DFT results

[r2SCAN+rVV10] Cl/Pt(110) with 9.2 Cl atoms nm⁻² adsorbed on the originally clean surface, reaction HCl(g) → Cl(surface) + 1/2 H2(g), 0.87 nm² cell (remark: this method missed its lab check; its electronic state is in doubt; r2SCAN+rVV10's magnetism here may be an artefact): average reaction energy from zero to this coverage = -0.77 eV
[rev-vdW-DF2] adsorbate-free W(110) surface, ordered monolayer of the amine C6H7N (R-NH2 → RNH2*, R = phenyl), 4.72 molecules per nm², 2 per cell (remark: not checked against measurements): ΔE_rxn per molecule (vs uncoated surface + gas, negative if favourable) = -1.07 eV, reaction energy per unit area relative to the uncoated surface and gas-phase molecules (negative = favorable) = -5.1 eV/nm², work function of the bare surface = 5.09 eV
[HSE06] β-gallia, N in an interstitial position, charge 0, spin 1/2, about C1 symmetry, nucleus: O with 3 Ga at 1.83 to 1.95 Å, 2.74 Å from the atom with the most spin: PAW-sphere p spin population of the atom = 0.009 electrons
[rev-vdW-DF2//r2SCAN+rVV10] Mo(110) (clean surface), reaction [C5H4N]* + Mo(CO)6 → [C5H4N]Mo(CO)5* + CO at a full inhibitor layer of pyridine (bound by pyridine → C5H4N* + ½ H2; 4.6 per nm²), 1.54 nm² cell (remark: not checked against measurements; a higher saddle may lie on the way; from a constrained structure, not a true saddle): apparent barrier (transition state vs. separated reactants) = 3.08 eV, activation barrier from the adsorbed state = 3.44 eV
[PBEsol] amorphous SiO₂ with 4.1 OH/nm², band of the antisymmetric Si-O stretch of O bonded to two Si (one mode per cell) at the reacting site before the step O-SiHCl2* + H2O → O-SiHCl(OH)* + HCl (earlier: SiHCl3 binds at O-H and loses Cl as HCl), 1.5 nm² cell (remark: such values missed their lab check in r2SCAN+rVV10; one small patch, and a learned potential made the glass): harm. freq. = 1124 cm-1
[r2SCAN-D4//ωB97X-D3(BJ)] the gas-phase dissociative ionization e⁻ + IrOI2 → IrOI⁺ + I + 2 e⁻ (remark: not checked against measurements; includes a large, rough spin-orbit shift; a ground state's spin is unsure): thermodynamic threshold (T = 0 K) = 11.58 eV
[r2SCAN-D4//ωB97X-D3(BJ)] gas-phase dissociative ionization e⁻ + La(iPrCp)3 → La(iPrCp)2⁺ (rearranged) + iPrCp + 2 e⁻ (remark: not checked against measurements): thermodynamic threshold (T = 0 K) = 8.21 eV
[PBE0-D3(BJ)//ωB97X-D3(BJ)] gas-phase dissociative ionization e⁻ + SnCl3(SMe) → SnCl3⁺ + SMe + 2 e⁻ (remark: not checked against measurements): thermodynamic threshold (T = 0 K) = 11.36 eV
[HSE06 (partly with r2SCAN force constants) + T-matrix and Boltzmann transport] diamond-cubic germanium (space group Fd3̄m), Cr on a lattice site, charge -1, 3 unpaired electrons, no free-carrier scattering, 1e20 defects/cm³, 300 K, relaxation-time approximation (remark: the same calculation in r2SCAN missed its lab check on dopants that give free carriers; leaves out scattering by the defect's spin or reorientation; from a small supercell, whose images affect the defect strongly): frequency below which phonons contribute 50% of κL = 2.8 THz, MFP below which phonons contribute 50% of the lattice thermal conductivity = 60 nm
[r2SCAN+rVV10] NF₃ on an initially clean, non-crystalline InGaZnO₄ surface, coverage 0.86 per nm², intact (remark: one small patch, and a learned potential made the glass; at best metastable, as a reacted form is lower in r2SCAN+rVV10): distortion energy of the surface on adsorption = 0.02 eV, adsorbate deformation energy = 0.03 eV, interaction energy of adsorbate and substrate frozen in their adsorbed geometries = -0.55 eV, nonlocal vdW term of the adsorption energy = -0.19 eV, ΔZPE of adsorption = 0.03 eV, top harmonic vibrational wavenumber of the adsorbate = 1079 cm-1
[r2SCAN-D4/SMD//B3LYP-D4] water attack on the SiN_x model cluster Si(NHSiH₃)(OH)₂-NHSiH₃ in the aqueous phase with rupture of the Si–N bond, 3 further explicit waters, in pure water, an alternative to the lowest path found, associative path (remark: this method missed its lab check; ωB97M-V's Si-N barriers are far below those from measured etch rates): maximum Gibbs energy rise from the reactants or any minimum to a later transition state at 25 °C = 85.8 kJ/mol
[r²SCAN] (111) face of silicon with Cl at a coverage of 7.8 nm⁻² substituting for H in an original termination of one H per outermost atom, recoil ejection of SiCl from the surface, kick along the outward normal to the group SiCl as a whole, which has 3 Si-Si bonds to the surface and whose Si lies 2.06 Å below the highest atom, 1.15 nm² cell at 0 K (remark: this method missed its lab check on differences between elements' cohesive energies): energy to remove a neutral SiCl fragment to infinity without any relaxation = 6.14 eV